Simulation summary

Within RPBE, H diffusion along the Σ11 (332)[1-10] symmetric tilt grain boundary in bcc Mo (remark: the same calculation in r2SCAN missed its lab check) is found to have a segregation energy from the energetically most favorable site in bulk molybdenum (negative if exothermic) of -0.77 eV.